Computed values

## LaAu4Sn (F-43m, No. 216)
RPA@r2SCAN results
heat of formation: -0.41 eV atom⁻¹

## V2CoAuNi8 (P-4m2)
r2SCAN meta-GGA results
remark: doubtful: it includes the strain energy of another functional's geometry
heat of formation: -0.02 eV atom⁻¹

## BaCoCu2 (R-3m)
HISS results
remark: doubtful: the cell isn't fully relaxed
computed band gap: 0.00 eV

## Pb2Sn2SeTe3 (C2/m, No. 12)
HSE06 hybrid DFT results
computed smallest direct gap: 0.566 eV

## Cu2SnTe3 (Imm2), at 2 GPa
r2SCAN meta-GGA results
Debye temperature from elastic constants: 213.7 K

## ordered Si0.5Ge0.5 (P4122, No. 91)
r2SCAN meta-GGA results
volume: 21.3 Å³ per atom

## C14H6Br2O2 (P-1, No. 2), at p = 8 GPa
r2SCANh results
computed band gap: 1.55 eV

## Cd2SnS3 (C2/m, No. 12), C2/m ordered phase
HSE06 hybrid DFT results
computed band gap: 0.67 eV

## VCoGe2 (P4/nmm, No. 129), biaxially strained by +1% in the (001) plane, cell otherwise fixed
r2SCAN+SOC results
DOS near EF (about ±0.2 eV): 0.720 states/eV per atom

## Sr2CaNbO6 (C2/m, No. 12)
rev-vdW-DF2 results
DOS near EF (about ±0.2 eV): 1.135 states/eV per atom

## H4CoO2Br2 (C2/m, No. 12)
HLE16 results
maximum local spin moment: 2.521 μB

## TiNbAl6 (Cmme, No. 67), at p = 8 GPa
DFT (PBEsol) results
volume: 14.8 Å³ per atom